First-principles data

| Crystal | Symmetry | Case | Functional | Average volume per atom [Å3/atom] |
|---|---|---|---|---|
| InAl3Sb2As2 | R3m | -0.75% biaxial strain in the (0001) plane | mBEEF | 27.0 |
| AsGa₅InSb₅ | P3m1 | - | AM05 | 28.7 |